Computed values

| Formula | Case | Functional | Remark | Result |
|---|---|---|---|---|
| scission of the Si-N bond of SiH(OH)<sub>2</sub>-NHSiH<sub>3</sub> (a Si3N4 model cluster) by HF<sub>2</sub>⁻ in aqueous solution | 3 added explicit waters, c(etchant) = 1 mol/L, along the associative path | LC-ωPBE-D3(BJ)/SMD//B3LYP-D4 | this method missed its lab check; ωB97M-V's Si-N barriers are far below those from measured etch rates | Gibbs free energy barrier at 25 °C (largest rise from the reactants or any preceding minimum) 58.3 kJ mol⁻¹; log10 of the pseudo-first-order Eyring rate constant per bond in s⁻¹ at 25 °C and 1 mol/L etchant 2.6 |
| aqueous oxidation of the Si-H bond of SiH(SiH3)2-H (a cluster model of silicon) by H2O2 with HCl | 1 mol dm⁻³ preassociated etchant, 3 further water molecules treated explicitly, oxidation in one elementary step | DLPNO-CCSD(T)/CBS//B3LYP-D4 plus ωB97M-V/SMD solvation | this method missed its lab check | Gibbs free energy barrier at 25 °C (largest rise from the reactants or any preceding minimum) 127.6 kJ mol⁻¹; log₁₀(k<sub>TST</sub>/s⁻¹) per bond (25 °C, [preassociated etchant] = 1 M) -9.6 |
| the aqueous cleavage of the B-F bond of [B(OH)2F-F]⁻ by water | 3 further explicit waters, in pure water, dissociative path | ωB97M-V/C-PCM//B3LYP-D4 | this method missed its lab check | Gibbs free energy barrier at 25 °C (largest rise from the reactants or any preceding minimum) 52.7 kJ mol⁻¹; log₁₀(k<sub>TST</sub>/s⁻¹) per bond (pure H₂O, 25 °C) 3.6 |
| the aqueous cleavage of the Si-N bond of Si(NH2)3-NH2 (a cluster model of silicon nitride) by HF with H3O⁺ | 3 further explicit waters, etchant at 1 mol/L, its parts already together, an alternative to the lowest path found, associative path | ωB97M-V/C-PCM//B3LYP-D4 | this method missed its lab check; ωB97M-V's Si-N barriers are far below those from measured etch rates | Gibbs free energy barrier at 25 °C (largest rise from the reactants or any preceding minimum) 35.9 kJ mol⁻¹ |
| H<sub>3</sub>PO<sub>4</sub>-mediated water attack that cleaves the Si–O bond of Si(CH<sub>3</sub>)<sub>2</sub>(OH)-OSiH<sub>3</sub> (a molecular model of a low-κ organosilicate) in aqueous solution | 3 added explicit waters, c(etchant) = 1 mol/L, along the associative path | ωB97M-V/C-PCM//B3LYP-D4 | this method missed its lab check | Gibbs free energy barrier at 25 °C (largest rise from the reactants or any preceding minimum) 107.0 kJ mol⁻¹; log10 of the pseudo-first-order Eyring rate constant per bond in s⁻¹ at 25 °C and 1 mol/L etchant -5.9 |
| Ga–O scission by H<sub>3</sub>PO<sub>4</sub>(aq) in a cluster model of In, Ga, Zn or Sn oxide such as IGZO or ITO (Ga(OH)<sub>2</sub>(H<sub>2</sub>O)–OSn(OH)<sub>3</sub>) | plus 3 explicit H2O, etchant conc. 1 M, route beginning with attachment of the incoming group to the metal | PBE0-D3(BJ)/SMD//B3LYP-D4 | this method missed its lab check; rough, as its top isn't a saddle; the metal has fewer neighbors than in many solids, so may react far more easily than its film; the metal may hold too few waters; ωB97M-V's barriers on metals are below measured ones; forms with a further bridge, which can be much lower, were left out | Gibbs free energy barrier at 25 °C (largest rise from the reactants or any preceding minimum) 28.7 kJ mol⁻¹; log10 of the pseudo-first-order Eyring rate constant per bond in s⁻¹ at 25 °C and 1 mol/L etchant 7.8 |
| aqueous-phase reaction of HF, aided by H<sub>3</sub>O⁺, with the silicon nitride model compound Si(NHSiH<sub>3</sub>)(OH)<sub>2</sub>-NHSiH<sub>3</sub> to break the Si–N bond | explicit solvation by 3 extra waters, 1 molar etchant in preassociated form, associative channel | r2SCAN-D4/SMD//B3LYP-D4 | this method missed its lab check; rough, as its top isn't a saddle; ωB97M-V's Si-N barriers are far below those from measured etch rates | Gibbs free energy barrier at 25 °C (largest rise from the reactants or any preceding minimum) 32.5 kJ mol⁻¹; log₁₀(k<sub>TST</sub>/s⁻¹) per bond (25 °C, [preassociated etchant] = 1 M) 7.1 |
| the aqueous oxidation of the Si-Si bond of Si(OH)3-SiH3 (a cluster model of silicon) by H2O2 with H3O⁺ | 3 further explicit waters, etchant at 1 mol/L, its parts already together, multistep oxidation | ωB97M-V/SMD//B3LYP-D4 | this method missed its lab check | Gibbs free energy barrier at 25 °C (largest rise from the reactants or any preceding minimum) 93.0 kJ mol⁻¹; log₁₀(k<sub>TST</sub>/s⁻¹) per bond (25 °C, [preassociated etchant] = 1 M) -3.5 |
| aqueous Si-Si cleavage reaction between NH<sub>3</sub> and the Si(OH)<sub>3</sub>-SiH<sub>3</sub> cluster model of silicon | 3 added explicit waters, c(etchant) = 1 mol/L, along the associative path | PBE0-D3(BJ)/SMD//B3LYP-D4 | this method missed its lab check | Gibbs free energy barrier at 25 °C (largest rise from the reactants or any preceding minimum) 96.9 kJ mol⁻¹; log10 of the pseudo-first-order Eyring rate constant per bond in s⁻¹ at 25 °C and 1 mol/L etchant -4.2 |
| attack of H<sub>3</sub>PO<sub>4</sub>(aq) that breaks the Si–N bond of Si(NH<sub>2</sub>)<sub>2</sub>F-NHSiH<sub>3</sub> (a cluster representing silicon nitride) | 2 added explicit waters, c(etchant) = 1 mol/L, along the associative path | ωB97M-V/C-PCM//B3LYP-D4 | this method missed its lab check; probably overstates the barrier, as another protonated group would leave first; ωB97M-V's Si-N barriers are far below those from measured etch rates | Gibbs free energy barrier at 25 °C (largest rise from the reactants or any preceding minimum) 23.6 kJ mol⁻¹; log10 of the pseudo-first-order Eyring rate constant per bond in s⁻¹ at 25 °C and 1 mol/L etchant 8.7 |
| F⁻-induced Ge–H bond scission in the SiGe model cluster Ge(SiH<sub>3</sub>)<sub>2</sub>F–H in water | 3 additional explicit water molecules, 1 M etchant, associative pathway, not the lowest path found | ωB97M-V/C-PCM//B3LYP-D4 | this method missed its lab check; rough, as a constrained structure stands in for a saddle; ωB97M-V's barriers for Ge and SiGe are far above those from measured etch rates | Gibbs free energy barrier at 25 °C (largest rise from the reactants or any preceding minimum) 149.8 kJ mol⁻¹ |
| aqueous-phase scission of the indium–phosphorus bond in In(OH)<sub>2</sub>(H<sub>2</sub>O)-PH<sub>2</sub> (a molecular model for InP) by HF | +3 explicit H₂O, c(etchant) = 1 mol/L, metal first coordinates the entering group, alternative to the most favorable path found | DLPNO-CCSD(T)/CBS//B3LYP-D4 plus ωB97M-V/SMD solvation | this method missed its lab check; the metal has fewer neighbors than in many solids, so may react far more easily than its film; the metal may hold too few waters; ωB97M-V's barriers on metals are below measured ones | Gibbs free energy barrier at 25 °C (largest rise from the reactants or any preceding minimum) 96.1 kJ mol⁻¹ |
| H<sub>3</sub>PO<sub>4</sub>-promoted Si–N hydrolysis of the silicon nitride model cluster Si(NHSiH<sub>3</sub>)F<sub>2</sub>-NHSiH<sub>3</sub> in water | 3 added explicit waters, c(etchant) = 1 mol/L, along the associative path | PBE0-D3(BJ)/SMD//B3LYP-D4 | this method missed its lab check; ωB97M-V's Si-N barriers are far below those from measured etch rates | Gibbs free energy barrier at 25 °C (largest rise from the reactants or any preceding minimum) 64.4 kJ mol⁻¹; log10 of the pseudo-first-order Eyring rate constant per bond in s⁻¹ at 25 °C and 1 mol/L etchant 1.5 |
| aqueous cleavage of the Si-O bond of Si(CH3)3-OSi(OH)3 (a cluster model of a silylated oxide or low-k film) by H3PO4 with H3O⁺ | adduct-free direct pathway, 1 M etchant as a preformed complex, 3 added explicit waters | ωB97M-V/C-PCM//B3LYP-D4 | this method missed its lab check | Gibbs free energy barrier at 25 °C (largest rise from the reactants or any preceding minimum) 96.6 kJ mol⁻¹; log₁₀(k<sub>TST</sub>/s⁻¹) per bond (25 °C, [preassociated etchant] = 1 M) -4.1 |
| Si-Si scission by H2O(l) (Si model cluster: Si(SiH<sub>3</sub>)<sub>2</sub>F-SiH<sub>3</sub>) | 3 additional explicit water molecules, pure water, associative mechanism | ωB97M-V/C-PCM//B3LYP-D4 | this method missed its lab check | Gibbs free energy barrier at 25 °C (largest rise from the reactants or any preceding minimum) 115.3 kJ mol⁻¹; log₁₀(k<sub>TST</sub>/s⁻¹) per bond (pure H₂O, 25 °C) -7.4 |
| reaction of HF(aq) with the low-k SiOCH model cluster Si(CH<sub>3</sub>)(OH)<sub>2</sub>-OH that cleaves the Si–O bond | 3 additional explicit water molecules, 1 M etchant, associative pathway, not the lowest path found | r2SCAN-D4/SMD//B3LYP-D4 | this method missed its lab check | Gibbs free energy barrier at 25 °C (largest rise from the reactants or any preceding minimum) 66.7 kJ mol⁻¹ |
| the aqueous cleavage of the Si-O bond of Si(OH)3-OH by F⁻ | 3 further explicit waters, etchant at 1 mol/L, associative path | PBE0-D3(BJ)/SMD//B3LYP-D4 | this method missed its lab check | Gibbs free energy barrier at 25 °C (largest rise from the reactants or any preceding minimum) 72.2 kJ mol⁻¹; log10 of the pseudo-first-order Eyring rate constant per bond in s⁻¹ at 25 °C and 1 mol/L etchant 0.1 |
| H<sub>3</sub>PO<sub>4</sub>-assisted hydrolysis of the Si–O bond in the SiO<sub>2</sub> cluster model Si(OSiH<sub>3</sub>)F<sub>2</sub>-OSiH<sub>3</sub> in aqueous solution | 3 added explicit waters, c(etchant) = 1 mol/L, along the associative path | PBE0-D3(BJ)/SMD//B3LYP-D4 | this method missed its lab check | Gibbs free energy barrier at 25 °C (largest rise from the reactants or any preceding minimum) 55.8 kJ mol⁻¹; log10 of the pseudo-first-order Eyring rate constant per bond in s⁻¹ at 25 °C and 1 mol/L etchant 3.0 |
| neutral aqueous hydrolysis of SiHF<sub>2</sub>-H at the Si–H bond | associative reaction in pure water with 3 more waters included explicitly, alternative to the lowest route found | ωB97M-V/SMD//B3LYP-D4 | this method missed its lab check; rough, as a constrained structure stands in for a saddle | Gibbs free energy barrier at 25 °C (largest rise from the reactants or any preceding minimum) 69.1 kJ mol⁻¹ |
| attack of H<sub>3</sub>PO<sub>4</sub>(aq) that breaks the Si–N bond of Si(OH)<sub>3</sub>-NHSiF<sub>3</sub> (a cluster representing silicon nitride) | 3 added explicit waters, c(etchant) = 1 mol/L, along the associative path | ωB97M-V/SMD//B3LYP-D4 | this method missed its lab check; ωB97M-V's Si-N barriers are far below those from measured etch rates | Gibbs free energy barrier at 25 °C (largest rise from the reactants or any preceding minimum) 69.7 kJ mol⁻¹; log10 of the pseudo-first-order Eyring rate constant per bond in s⁻¹ at 25 °C and 1 mol/L etchant 0.6; decimal logarithm of the second-order Eyring rate coefficient per bond in dm³ mol⁻¹ s⁻¹ at 25 °C and infinite dilution 0.6 |
| Ge–O bond breaking by HCl(aq) in the oxide of SiGe modeled as a GeF<sub>3</sub>-OSiH<sub>3</sub> cluster | explicit solvation by 3 extra waters, 1 molar etchant in preassociated form, associative channel | LC-ωPBE-D3(BJ)/SMD//B3LYP-D4 | this method missed its lab check | Gibbs free energy barrier at 25 °C (largest rise from the reactants or any preceding minimum) 36.3 kJ mol⁻¹; log₁₀(k<sub>TST</sub>/s⁻¹) per bond (25 °C, [preassociated etchant] = 1 M) 6.4 |
| cleavage of the Si–N bond in the silicon nitride model cluster Si(NHSiH<sub>3</sub>)<sub>2</sub>F-NHSiH<sub>3</sub> by aqueous OH⁻ in the presence of N(CH<sub>3</sub>)<sub>4</sub>⁺ | explicit solvation by 3 extra waters, 1 molar etchant in preassociated form, associative channel | LC-ωPBE-D3(BJ)/SMD//B3LYP-D4 | this method missed its lab check; ωB97M-V's Si-N barriers are far below those from measured etch rates | Gibbs free energy barrier at 25 °C (largest rise from the reactants or any preceding minimum) 39.9 kJ mol⁻¹; log₁₀(k<sub>TST</sub>/s⁻¹) per bond (25 °C, [preassociated etchant] = 1 M) 5.8 |
| Si–Si cleavage through NH<sub>3</sub>-assisted water attack on SiH(SiH<sub>3</sub>)<sub>2</sub>-SiH<sub>3</sub> (a molecular model of silicon) in aqueous solution | 3 added explicit waters, c(etchant) = 1 mol/L, along the associative path | ωB97M-V/SMD//B3LYP-D4 | this method missed its lab check | Gibbs free energy barrier at 25 °C (largest rise from the reactants or any preceding minimum) 101.9 kJ mol⁻¹; log10 of the pseudo-first-order Eyring rate constant per bond in s⁻¹ at 25 °C and 1 mol/L etchant -5.1; decimal logarithm of the second-order Eyring rate coefficient per bond in dm³ mol⁻¹ s⁻¹ at 25 °C and infinite dilution -5.1 |
| the aqueous cleavage of the Si-C bond of SiF3-CH2SiH3 (a cluster model of SiC or SiCO) by F⁻ | 3 further explicit waters, etchant at 1 mol/L, associative path | DLPNO-CCSD(T)/CBS//B3LYP-D4 plus ωB97M-V/SMD solvation | this method missed its lab check | Gibbs free energy barrier at 25 °C (largest rise from the reactants or any preceding minimum) 131.0 kJ mol⁻¹; log10 of the pseudo-first-order Eyring rate constant per bond in s⁻¹ at 25 °C and 1 mol/L etchant -10.2 |